Calculated properties

Q: What does r2SCAN give for Sr2Ca [I4/mmm]?
A: The m(Sr) is 0.07 μB and the m(Ca) is 0.07 μB.

Q: What does r2SCAN give for Ni5Pt [P4/mmm]?
A: The m(Pt) is 0.28 μB.

Task: estimate the r2SCAN+U result for CoMnCrO4 [P4122].
Answer: m(Co) -2.48 μB, m(Mn) 3.37 μB and m(Cr) 2.41 μB

Q: What does r2SCAN+U give for Rb2WF7 [C2/c]?
A: The m(W) is 0.47 μB.

Task: estimate the r2SCAN result for Fe14IrZn [Cmmm].
Answer: m(Ir) 0.72 μB and m(Zn) -0.09 μB

Q: What does r2SCAN give for Sc4CoCu2Al [R-3m]?
A: The m(Co) is 1.21 μB and the m(Cu) is -0.03 μB.

Q: What does r2SCAN give for Co3Ni [Pm-3m]?
A: The m(Co) is 1.99 μB and the m(Ni) is 0.70 μB.

Task: estimate the r2SCAN+U result for CsTl2UCl6 [R3].
Answer: m(U) 2.72 μB

Task: estimate the r2SCAN result for Al3Pu(BO3)4 [C2].
Answer: m(Pu) 4.43 μB

Task: estimate the r2SCAN result for MgTi2Fe8Ga [R3m].
Answer: m(Mg) -0.15 μB and m(Ga) -0.12 μB

Task: estimate the r2SCAN+U result for Ca2NiCoO6 [I4/m].
Answer: m(Ni) 0.96 μB and m(Co) 2.30 μB

Q: What does r2SCAN give for NaEuP3O9 [P-1]?
A: The m(Eu) is 6.76 μB.